Within GGA-PBEsol, a Nb adatom on Pd(100) (remark: the adatom is metastable, as it's lower once it enters or rearranges the surface) is found to have a shortest distance to an Pd atom at the most stable adsorption site of 2.36 Å, an elevation above the unadsorbed surface's outermost atom at the energetically lowest site of 1.02 Å, a Bader charge at the preferred adsorption site of 1.23 e and an adatom spin moment magnitude (Hirshfeld) at the preferred adsorption site of 0.00 μB.